Calculated properties

According to BEEF-vdW, Pb at the Al position (Pb_Al) in cryolite (Na₃AlF₆) (1 out of 4) (remark: doubtful: it includes the strain energy of another functional's geometry) has a substitutional energy of 7.3 eV.

At the GGA-PBEsol level, a (010) slab of orthorhombic Pt₃Cu₂In (Cmmm) (film thickness 6.0 Å) shows a surface energy of 1.6 J m-2.

According to HSE06 hybrid DFT, Pb at the Ba position (Pb_Ba) in orthorhombic BaUO₄ (Pbcm) (1 out of 4) has a calculated largest spacing between adjacent energy levels near the Fermi level of 3.889 eV and a calculated ε(lowest unoccupied) − ε(highest occupied) of 3.889 eV.

At the rev-vdW-DF2 level, a (010) slab of orthorhombic Ta₄Pd (Fmmm) (film thickness 9.0 Å) shows a work function φ of 4.9 eV.